Calculated properties

[DFT-PBEsol] α-cristobalite SiO2(101) with 4.9 single silanols per nm², band of the bend of OH bonded to Hf and Si (one mode per cell) at the reacting site after the step O-HfCl3* + MeOH → O-HfCl2(OMe)* + HCl (earlier: HfCl4 binds at O-H and loses Cl as HCl), 1.6 nm² cell (remark: such values missed their lab check in r2SCAN+rVV10; the product may have lower forms): harmonic wavenumber = 1030 cm-1
[DFT-PBEsol] hydroxylated monoclinic HfO2(-111), with 2.3 terminal OH and 2.3 bridging OH per nm², band of the antisymmetric stretch of H bonded to Hf and Si (the lower in wavenumber of 2 such; one mode per cell) at the reacting site after the step O-H* + SiH3(NSi2H6) → O-SiH3* + disilazane, 1.3 nm² cell (remark: such values missed their lab check in r2SCAN+rVV10; the product may have lower forms): harmonic wavenumber = 1434 cm-1
[DFT-r2SCAN] B4 zinc oxide, Sn_Zn–Si_Zn, charge +2, Cs symmetry, local vibrational mode: the 4th highest of 6, mostly of atoms other than the defect's Si (remark: its lab check passed, but had no case like this): harmonic wavenumber = 777 cm-1, harmonic wavenumber (³⁰Si in place of ²⁸Si at the defect's Si) = 775 cm-1
[DFT-PBEsol] (OH + H)/Si(100)-(2×1) with one pair on every dimer and all pairs oriented alike along the row, band of the Mo-O stretch of O bonded to Mo and Si (mixed with the Si-O stretch of O bonded to Mo and Si; one mode per cell) at the reacting site after the step O-H* + MoO2Cl2 → O-MoO2Cl* + HCl, 1.2 nm² cell (remark: the product may have lower forms): harmonic wavenumber = 538 cm-1
[HSE06 at r2SCAN's lattice] 3C-silicon carbide, H_i–N_C, 3C polytype, charge 0, C2v symmetry, local vibrational mode: the highest of 4: harmonic wavenumber = 1658 cm-1
[r2SCAN+rVV10] pristine Mo(110) slab, band of the C-H stretch of CH3 bonded to Mo and Si (the higher in wavenumber of 2 such; 2 modes per cell) at the reacting site before the step Cl* + SiMe3* → SiMe3Cl (earlier: SiMe3Cl dissociates at its bond to Cl), 1.1 nm² cell (remark: such values missed their lab check in r2SCAN+rVV10): harmonic wavenumber (intensity-weighted mean) = 3030 cm-1, anharmonic wavenumber (Morse estimate) = 2899 cm-1, harmonic wavenumber with D in place of H = 2198 cm-1
[rev-vdW-DF2] β-Si3N4(0001) with NH2 and NH coverages of 6.0 and 6.0 nm⁻², band of the rock of NH2 bonded to Si (3 modes per cell) at the reacting site before the step N-H* + Si(nPr)(OMe)3 → N-Si(nPr)(OMe)2* + MeOH, 1.5 nm² cell (remark: such values missed their lab check in r2SCAN+rVV10): harmonic wavenumber (intensity-weighted mean) = 862 cm-1
[DFT-PBEsol] amorphous InGaZnO4 with 6.9 OH per nm², band of the Ga-O stretch of OH bonded to Ga and W (mixed with the antisymmetric W-F stretch of F bonded to W; Ga-F stretch of F bonded to Ga and W; one mode per cell) at the reacting site after the step O-H* + WF6 → O-WF5* + HF, 1.2 nm² cell (remark: such values missed their lab check in r2SCAN+rVV10; one small patch, and a learned potential made the glass; the product may have lower forms): harmonic wavenumber = 566 cm-1
[DFT-PBEsol] Ir(111) covered by a quarter monolayer of fcc-hollow O in a (2×2) structure, band of the O-H stretch of weakly hydrogen-bonded OH bonded to two Ir (one mode per cell) at the reacting site after the step Ru(EtCp)2 → C14H17Ru* + H* (Ru(EtCp)2 dissociates at a C-H bond of an ethyl's CH3), 1.0 nm² cell (remark: such values missed their lab check in r2SCAN+rVV10; the product may have lower forms): harmonic wavenumber = 3463 cm-1
[DFT-PBEsol] pristine Ru(0001) slab, band of the skeletal bend at CH bonded to two C and Ru (mixed with the bend of CH bonded to two C and Ru; skeletal bend at Ru bonded to two C and 9 Ru; the 2nd highest in wavenumber of 3 such; one mode per cell) at the reacting site after the step RuCp2 → Ru(C5H5)* + C5H5*, 1.0 nm² cell (remark: such values missed their lab check in r2SCAN+rVV10; the product may have lower forms): harmonic wavenumber = 734 cm-1
[DFT-PBEsol] hydroxylated α-Al2O3(0001) with a bridging OH density of 15.3 nm⁻², band of the Mo-O stretch of O bonded to two Al and Mo (mixed with the Al-O stretch of OH bonded to two Al; Al-O stretch of O bonded to two Al and Mo; one mode per cell) at the reacting site after the step O-H* + MoOCl4 → O-MoOCl3* + HCl, 1.4 nm² cell (remark: such values missed their lab check in r2SCAN+rVV10; the product may have lower forms; less sure, as it couples to atoms that were held): harmonic wavenumber = 732 cm-1
[RPBE at r2SCAN's lattice] alpha-gallium nitride, B_Ga–As_N, charge +4, C1 symmetry, local vibrational mode: the highest of 5 found about its light atoms, an asymmetric N-B-N stretch (remark: further local modes may be missing): harmonic wavenumber = 1173 cm-1